Calculations on tetragonal Li2Ni2CS (P4mm, no. 99) with PBEsol yield a volume per atom of 12.1 A^3/atom.
With PBEsol, we obtain for tetragonal HfNi2Si2 (I4/mmm, no. 139) ((001) biaxial strain, ε = +2%) a volume per atom of 13.5 A^3/atom.
Calculations on a nanosheet of Bi2Te3 with PBEsol yield a valence band maximum below the vacuum level of 5.39 eV.
In the lab, unstrained InAs (sphalerite, F-43m) shows a band gap of 0.36 eV (at Γ). Calculations on zinc-blende InAs (F-43m) (-4.5% biaxial strain in the (001) plane) with HSE06 yield a theoretical bandgap of 0.46 eV.
With PBEsol, we obtain for Pb2TiSnO6 (Pmm2) (+2% biaxial strain in the (100) plane) a theoretical lowest direct band-gap energy E_dir of 1.980 eV.
Calculations on rhombohedral Sc3Al2N5 (R-3m, no. 166) ((0001) biaxial strain, ε = +2.4%) with PBE yield a theoretical bandgap of 0.45 eV.
In the lab, CdO (cubic, Fm-3m) shows a density of 8150 kg/m³ (298 K). Calculations on wurtzite CdO (P63mc) with PBEsol yield a density of 6.573 g/cm3, an average nearest-neighbor distance of 2.189 angstrom, a lattice parameter a of 3.635 angstrom, a cell length c of 5.671 angstrom and an average distance from the Cd site to its 4 nearest neighbors of 2.195 angstrom.
With rev-vdW-DF2, we obtain for trigonal NbWS3Se (P3m1, no. 156) ((0001) biaxial strain, ε = -1.5%) a DOS within ~0.2 eV of E_F of 0.451 states/eV per atom, a strain-induced change in total energy of 7.223 meV atom⁻¹ and an avg. in-plane stress (+ = tension) of -3.903 GPa.
Calculations on rhombohedral SnGe3 (R3m, no. 160) ((11-20) biaxial strain, ε = +1%) with PBEsol yield a DOS within ~0.2 eV of E_F of 0.071 states/eV per atom, a strain-induced change in total energy of 1.810 meV atom⁻¹ and an avg. in-plane stress (+ = tension) of 1.199 GPa.
Calculations on a nanosheet of ZrNBr (biaxial in-plane strain ε = +2%) with RPBE yield an effective mass of electrons of 0.60 m₀.
With WC, we obtain for orthorhombic IrRhAl (Pmmm, no. 47) an average band velocity magnitude at E_F of 4.026 10⁵ m/s.
With PET-OMat-S (machine-learned potential), we obtain for orthorhombic LaSb2 (Cmce, no. 64) ((001) biaxial strain, ε = -2.4%) a strain-induced change in total energy of 13.51 meV atom⁻¹ and an avg. in-plane stress (+ = tension) of -3.161 GPa.
Calculations on trigonal CuCo2 (P-3m1, no. 164) with r2SCAN yield a theoretical bandgap of 0.00 eV.
Calculations on orthorhombic Sr4BiSb (Fmm2, no. 42) with PBEsol yield a lattice parameter a of 7.070 angstrom, a b of 7.084 angstrom, a cell length c of 17.77 angstrom, a density of 5.086 g/cm3 and an average nearest-neighbor distance of 3.363 angstrom.
With PBE, we obtain for orthorhombic In2GaV2Sb5 (Imm2, no. 44) a DOS within ~0.2 eV of E_F of 0.375 states/eV per atom, a spin polarisation near the Fermi level of 99.17 % and a maximum local spin moment of 1.989 μ_B.
With PBEsol, we obtain for tetragonal TlRbPb2I6 (P4/mmm, no. 123) a density of 5.069 g/cm3, an average nearest-neighbor distance of 3.343 angstrom, a lattice parameter a of 6.203 angstrom, a cell length c of 12.48 angstrom and an average distance from the Rb site to its 12 nearest neighbors of 4.549 angstrom.